{"compound": "Fe0.75Mn0.25Pt", "space_group": "P4/mmm, #123", "system": "randomly substituted solid solution", "method": "r²SCAN", "remark": "One of its two starts of the spins gave no result, and may have been far lower, so its energies are only upper limits", "⟨dNN(Fe–Fe)⟩ [Å]": 2.73, "average first-neighbour Fe–Mn interatomic distance [Å]": 2.85, "average first-neighbour Fe–Pt interatomic distance [Å]": 2.69, "⟨dNN(Mn–Mn)⟩ [Å]": 2.88, "average first-neighbour Mn–Pt interatomic distance [Å]": 2.69}